compound & symmetry & case & functional & result \\
\hline
Zn$_3$HgMgS$_3$Te$_2$ & Cm & - & r²SCANh & computed minimum direct energy gap 1.627 eV \\
W$_2$O$_2$Cl$_3$F$_3$ & Pm & - & rVV10 & volume per atom 20 A^3/atom \\
gold difluoride (AuF$_2$) & Cmce & +2% strain applied along the [001] axis & r²SCAN+D3(BJ) & volume per atom 15 A^3/atom \\
CuCl$_3$ & C2/m & - & PBEsol+D3(BJ) & largest on-site spin moment 0.649 μB \\